Simulation summary

Q: What does r2SCAN+rVV10//rev-vdW-DF2 give for MoOF3(a) → MoOF2(a) + F(a) on the Mo(110) surface with a preadsorbed oxygen density of 10.7 atoms/nm² (surface cell area 1.12 nm²) (remark: the same calculation in rev-vdW-DF2 missed its lab check on clean surfaces' barriers; the layer has a lower arrangement that the search missed; the layer rearranges into a higher form than its reference, and a lower one may exist; the clean surface was searched harder than the layer)?
A: The transition-state energy relative to that on the clean surface, both referenced to the gas phase is 1.98 eV.

Q: What does ωB97M-V/SMD//B3LYP-D4 give for H3O⁺-assisted Ge–Si bond oxidation by H2O2 in aqueous solution for the Ge(SiH3)(OH)2-SiH3 cluster model of SiGe (nonconcerted oxidation, 3 additional explicit H₂O, 1 M preformed etchant complex) (remark: this method missed its lab check)?
A: The relative electronic energy of the pre-reactive complex (separated reactants set to zero) is -54.0 kJ mol⁻¹, the electronic energy of TS1 (Si–O bond formation and 2 H transfers) relative to the separated reactants is 18.0 kJ mol⁻¹, the electronic energy of the first intermediate relative to the separated reactants (with the bond whole) is 15.0 kJ/mol, the second-step (Ge–Si bond scission) transition-state electronic energy relative to the reactants at infinite separation is 23.5 kJ mol⁻¹, the electronic energy of the second intermediate relative to the separated reactants (with the bond broken and nothing in its place) is -64.2 kJ/mol and the electronic energy of the third transition state relative to the separated reactants (Ge-O forms, O-O breaks and 2 H transfers) is 10.7 kJ/mol.

Task: estimate the rev-vdW-DF2//r2SCAN+rVV10 result for the removal of one surface atom as Ru(g) on bare Ru(0001) following chlorine adsorption, 7.9 × 10¹⁴ cm⁻² Cl added (0.76 nm² surface cell) (remark: not checked against measurements; an upper bound).
Answer: removal energy at the easiest site found, with any ligands taken from the surface 8.22 eV

Q: What does a collision-limit estimate on ωB97M-V//PBE0-D3(BJ) give for the gas-phase reaction AsMe2(NiPr2) → AsMe2 + NiPr2 (remark: not checked against measurements)?
A: The common logarithm of an upper bound on the high-pressure-limit rate constant in s⁻¹ at 200 °C is -5.2, the common logarithm of an upper bound on the high-pressure-limit rate constant in s⁻¹ at 300 °C is -0.8 and the common logarithm of an upper bound on the high-pressure-limit rate constant in s⁻¹ at 400 °C is 2.3.

Q: What does PBEsol ΔSCF on r2SCAN+rVV10 geometries give for a Cl atom (in Cl3Si; bonded to Si; one of 2 alike) of reacted SiCl4 (split into Cl3Si (on Ni and Si) and Cl (on Si)) on bare (010) surface of NiSi (space group Pnma, b < a and b < c) (coverage = 0.89/nm2) (remark: not checked against measurements; the thin slab distorts; the surface is metastable, as it has a lower form; other products may be lower)?
A: The Cl 2p3/2 binding energy shift relative to Cl bonded to Si in gas-phase SiCl4 (work function of the adsorbate-free surface added) is -2.39 eV.

Task: estimate the ωB97M-V//ωB97X-D3(BJ) result for the pre-reaction complex for the gas-phase abstraction reaction TaI5 + SiCl3 → TaI4 + SiCl3I (2S+1 = 2) (remark: not checked against measurements; strong spin-orbit coupling is left out).
Answer: ΔH(298 K) relative to separated reactants -13.2 kJ mol⁻¹

Q: What does r2SCAN+rVV10 give for the reaction O-[C4H12NSi]* + MoCl5 → O-MoCl4* + [C4H12NSi]Cl at a full inhibitor layer of bis(dimethylamino)dimethylsilane (bound by SiMe2(NMe2)2 + H* → SiC4H12N* + C2H7N; 1.8 per nm²) on amorphous Al2O3 with 7.2 OH per nm² (1.11 nm² cell) (remark: an unconfirmed saddle; one patch of a glass that a learned potential made; other bonds change too; the slab has a lower form)?
A: The transition-state Si–Cl distance (reacting atoms) is 2.35 Å, the transition-state Mo–O distance (reacting atoms) is 1.75 Å, the transition-state Si–O distance (reacting atoms) is 1.97 Å and the transition-state Mo–Cl distance (reacting atoms) is 2.58 Å.

Task: estimate the HSE result for Ni on B's site in h-BN in P63/mmc.
Answer: nearest-neighbor Ni-N distance (charge state +1) 1.79 Å, distance of the Ni atom from the lattice site, charge +1 1.03 Å, nearest-neighbor Ni-N distance (charge state 0) 1.80 Å, distance of the Ni atom from the lattice site, charge 0 1.04 Å, nearest-neighbor Ni-N distance (charge state -1) 1.84 Å and distance of the Ni atom from the lattice site, charge -1 1.07 Å

Q: What does ωB97M-V/SMD//B3LYP-D4 with 12 explicit outer waters give for aqueous [WO(C2H2O3)(OH)2(H2O)] (octahedral, singlet, ligand bound by 1 alcohol O and 1 carboxyl O; ligand, in any protonation state: glycolate)?
A: The total IAO charge on the outer water molecules is 0.16 e.

Task: estimate the DD-r2SCAN result for Ag in an interstitial position in 4H-SiC in P6_3mc, no. 186 (N↑ − N↓ equivalent to 0 μB at q = +1 and 1 μB at q = 0) (remark: one charge is never the lowest (negative U); one vibration describes it poorly; from an extrapolated curve; such values missed their lab check).
Answer: Huang–Rhys factor on the q = 0 potential energy surface, starting from the q = +1 structure 67

Task: estimate the HSE06-D3(BJ)//r2SCAN+rVV10 result for the reaction MoO2Br* + H2 → MoHO2* + HBr on amorphous Si3N4 with 4.3 NH2 and 4.3 NH per nm², carrying the product of N-H* + MoO2Br2 → N-MoO2Br* + HBr (1.16 nm² cell) (remark: not checked against measurements; its edge-sharing tetrahedra may be unusually reactive; one patch of a glass that a learned potential made; the adsorbed by-product has given its proton to another atom; the precursor's own reaction is doubtful; the slab has a lower form).
Answer: ΔE_rxn (separated reactants → adsorbed products) 0.33 eV and product desorption energy 1.01 eV

Q: What does r2SCAN with HSE06 band edges give for Bi replacing Hf in t-HfO2 (remark: such peaks were too low in GaN; this method missed its lab check on levels)?
A: The luminescence peak if a centre of charge +1 captures an electron radiatively is 3.11 eV.

Q: What does r2SCAN on HSE06 geometries give for a vacancy–H defect pair (V_{Al}–H_{i}) in AlN (charge -1, spin 1/2, about Cs symmetry, nucleus: Al with 4 N at 1.89 to 1.91 Å, 2.8 Å from the atom with the most spin)?
A: The aluminum-27 nuclear quadrupole coupling eQV_zz/h is 2.44 MHz and the spin-up minus spin-down electron count in the atom's Voronoi cell is -0.002 electrons.

Task: estimate the RPBE//rev-vdW-DF2 result for SiH2OH surface species on a Mo3Si(110) slab with silicon termination (remark: the same calculation in rev-vdW-DF2 missed its lab check).
Answer: formation energy w.r.t. H2O(g) + SiH4(g) + H2(g) -1.25 eV

Task: estimate the r2SCAN-D4//ωB97X-D3(BJ) result for the CaBr + Br⁻ channel of DEA to gaseous CaBr2 (remark: not checked against measurements).
Answer: 0 K thermochemical limit for the reaction 1.10 eV

Task: estimate the r²SCAN result for CsCl-type LaAg in Pm-3m (r2SCAN structure) (remark: the lattice has imaginary phonons at 295 K in one or more functionals).
Answer: Fermi velocity averaged over the Fermi surface 6.36 ×10⁵ m/s

Q: What does r²SCAN give for LiNbO3 in R3c, no. 161 (LiNbO3-type, uniaxial compression along [10-10], other stress components relaxed)?
A: The true stress in compression at 12% strain is 27.7 GPa, the true stress in compression at 14% strain is 33.1 GPa and the true stress in compression at 16% strain is 38.9 GPa.

Q: What does transition-state theory on optB88-vdW//r2SCAN+rVV10 give for the reaction [C5H5N]H* + Ru(EtCp)2 → [C5H5N]Ru(EtCp)* + EtCpH (Ru(EtCp)2 = bis(ethylcyclopentadienyl)ruthenium) at a full inhibitor layer of pyridine (bound by pyridine + H* → C5H6N*; 1.4 per nm²) on amorphous TiO2 with 4.1 OH per nm² (1.46 nm² cell, gas at 10 Pa) (remark: not checked against measurements; one patch of a glass that a learned potential made; the reference layer relaxed to a lower form; with estimated vibrations)?
A: The common logarithm of the forward reaction rate coefficient (per second, from the adsorbed state) at 250 °C is -11.4.

Task: estimate the ωB97M-V/SMD//B3LYP-D4 with no outer waters result for the aqueous conversion of [Si(H2SiO4)(OH)3]⁻ (tetrahedral, singlet, ligand bound by 1 O, protonated at O ×2) to [Si(H3SiO4)(OH)4]⁻ (trigonal bipyramidal, singlet, ligand bound by 1 O, protonated at O ×3) (balanced by liquid water; ligand, in any protonation state: silicate) (remark: not checked against measurements).
Answer: standard free energy change ΔG° at 25 °C 13.7 kJ mol⁻¹

Task: estimate the r2SCAN ΔSCF on r2SCAN+rVV10 geometries result for an O atom (in ClMoO2; bonded to Mo, and to Ga of the surface) of the adsorbed product of the step MoO2Cl2 → MoO2Cl* + Cl* on clean GaN(10-10) surface (coverage = 1.01/nm2) (remark: not checked against measurements; the product may have lower forms; less sure, as electrons probably drifted into a level that the hole pulls down).
Answer: O 1s XPS chemical shift referenced to the O atom bonded to Mo in the free MoO2Cl2 molecule -2.74 eV and O 1s final-state shift (screening part only) vs. Mo-bonded O in MoO2Cl2(g) -1.99 eV

Q: What does LC-ωPBE-D3(BJ)/SMD//B3LYP-D4 with no outer waters give for the aqueous conversion of [Ni(C5H10NO2S)(H2O)3]⁺ (octahedral, triplet, ligand bound by 1 amine N, 1 carboxyl O and 1 thioether S) to [Ni(C5H10NO2S)(H2O)2]⁺ (square pyramidal, triplet, ligand bound by 1 amine N, 1 carboxyl O and 1 thioether S) (balanced by liquid water; ligand, in any protonation state: L-methioninate) (remark: not checked against measurements)?
A: The standard free energy change ΔG° at 25 °C is 14.8 kJ mol⁻¹.

Q: What does transition-state theory on ωB97M-V//r2SCAN+rVV10 give for the reaction O-H* + ZnEt2 → O-ZnEt* + C2H6 (ZnEt2 = diethylzinc) at a full inhibitor layer of (dimethylamino)trimethylsilane (bound by SiMe3(NMe2) + H* → SiC3H9* + C2H7N; 2.8 per nm²), less one molecule per cell, on a-SiO2 slab with 4.1 surface OH per nm² (supercell area 1.45 nm², p_gas = 10 Pa) (remark: not checked against measurements; one patch of a glass that a learned potential made; the slab has a lower form; with estimated vibrations)?
A: The Arrhenius activation energy of the reaction from the adsorbed state at 250 °C is 1.00 eV, the common logarithm of the forward reaction rate coefficient (per second, from the adsorbed state) at 250 °C is 2.5, the log10 of the reverse rate constant in s⁻¹ at 250 °C is -5.8, the k_B T² d ln k_des/dT for the gaseous product at 250 °C is 0.35 eV, the log10 of the first-order rate constant for desorption of the gaseous product in s⁻¹ at 250 °C is 11.2 and the lg of the reactive collision probability at the surface at 250 °C is -7.5.

Task: estimate the r2SCAN ΔSCF on r2SCAN+rVV10 geometries result for a C atom (bonded to 3 H and O) of intact adsorbed MeOH on bare Ge(100) slab with p(2×2) dimer buckling (coverage = 0.78/nm2) (remark: not checked against measurements).
Answer: initial-state part of the C 1s shift (relative to C bonded to 3 H and O in gaseous MeOH) 1.57 eV

Task: estimate the PBEsol ΔSCF on r2SCAN+rVV10 geometries result for a surface Co atom (bonded to H and 9 Co; level with the adsorbate-free surface's top heavy atom; one of 2 alike) beside reacted Si2H6 (split into H4Si2 (on Co) and 2 × H (on Co)) on clean Co(0001) (coverage = 1.19/nm2) (remark: its lab check passed, but had no case like this; its calibration, in a metal, may not carry over; other products may be lower; about the mean of a spin-split line).
Answer: Co 2p3/2 binding energy (referenced to the Fermi level, calibrated to one measured line) 778.18 eV